DFT results

At the r²SCAN+rVV10 level, a Cl atom (bonded to Ti, and to Co of the surface; one of 2 alike) of intact adsorbed TiCl4 on bare Co(0001) (coverage 1.19 per nm²) shows a bond length Cl-Ti of 2.37 Å, a bond length Cl-Co (to the surface) of 2.42 Å and a height above the adsorbate-free surface's top heavy atom of 2.5 Å.
According to r²SCAN+rVV10, a Cl atom (in Cl3Ti; bonded to Ti; one of 3 alike) of the adsorbed product of the step TiCl4 → TiCl3* + Cl* on bare (110) face of GaAs (0.74 nm⁻² coverage) (remark: the product may have lower forms) has a bond length Cl-Ti of 2.21 Å and a height above the adsorbate-free surface's top heavy atom of 1.6 Å.